DFT results

compound  space group  case  method  result
CrMnCsF6  P312, no. 149  neutral Cr_i, 27-atom simulation cell  r2SCAN  largest displacement of a host atom 1.470 Å
Hf2CaBaO6  Imm2, no. 44  neutral V_O (site 2 of 3), 30-atom supercell, elemental reference states  PBEsol  formation energy 6.64 eV